Crystal  System  Theory  Remark  Axial ¹⁹⁵Pt hyperfine coupling b (A∥ = a + 2b) [MHz]
α-quartz silica  point defect Pt_Si, charge 0, spin 1, about C2 symmetry, nucleus: Pt with 4 O at 1.87 to 1.89 Å, part of the defect and with the most spin  DFT-HSE06  transition-metal guests' couplings missed their lab check; the orbital term is left out, and may be large  70.3